Calculated properties

| Formula | Space group | Theory | Bulk elastic modulus [GPa] |
|---|---|---|---|
| NiB2SiO6 | R-3 | CHGNet 0.3.0 (machine-learned potential) | 147 |
| Mn3ZnGe2 | P6/mmm | SevenNet-0 (machine-learned potential) | 71 |
| TlAlPAs | Cm | MACE-MPA-0 (machine-learned potential) | 66 |
| TiHfTaSe6 | P3m1 | rVV10 | 39 |